Calculated properties

Task: estimate the r2SCAN+rVV10//rev-vdW-DF2 result for the surface reaction C2H4(ads) + O(ads) → CH2CH(ads) + OH(ads) on Ru(10-11) (remark: the same calculation in rev-vdW-DF2 missed its lab check).
Answer: ΔE‡ from the separately adsorbed reactants 1.20 eV